C_Si at the coincidence-site interface between C54 TiSi₂(001) and 3C-SiC(111) terminated by Si, substituting on the most compressed Si site, one solute atom per 0.59 nm², matched at 3:7 surface cells, rotated by 10.7°, SiC strained by 1.6% and 1%, with a the shortest axis and c the longest by r2SCAN meta-GGA (remark: not checked against measurements; an idealized interface, with no sites tried inside the SiC) => segregation energy from its most stable form, off the lattice sites beside an empty Si site, in bulk TiSi2 (negative if bound) -1.18 eV